Calculated properties

When NpNa₂O₂Br₄ (C2/m, no. 12) is calculated with r²SCAN+rVV10, the V/N is 25 Å^3/atom.
When CrWP (Pnma, no. 62) is calculated with r²SCAN, the V/N is 13 Å^3/atom.